crystal  space group  theory  elastic Debye temperature [K]
BaSr3Bi2O  Immm  MACE-MPA-0 (machine-learned potential)  196.4
K2PbHfTe4  P2/m  PBEsol  175.4
Au3TaSeTe3  R3m  PBEsol  152.4
Nb4Rh4Ga2BiSb  I-4  PBEsol  334.8